orthorhombic AgPd2Ca2(100) in #71, film thickness 6.7 Å
functional: DFT-PBEsol
density of states within about 0.2 eV of the Fermi level: 0.491 states/eV per atom

Y2Ni12P7 in P-6
functional: DFT-PBEsol
density of states within about 0.4 eV of the Fermi level: 0.527 states/eV per atom